Simulation summary

Cu2HgSnTe4 [I-42m], Co substituting for Hg, 1 in 4 / r2SCAN meta-GGA / ΔE_sub 0.40 eV
Ba3O5Si [I4/mcm], tellurium at the silicon position, 1 of 4 replaced / DFT (PBEsol) / ΔE_sub 6.93 eV
S3Sn2Tl2 [C2/c], indium at the tin position, 1 of 8 replaced / PET-OMat-S (machine-learned potential) / ΔE_sub 0.48 eV
Al5Mo [R-3c], zinc at the molybdenum position, 1 of 8 replaced / DFT-LDA (remark: doubtful: it includes the strain energy of another functional's geometry) / ΔE_sub 2.79 eV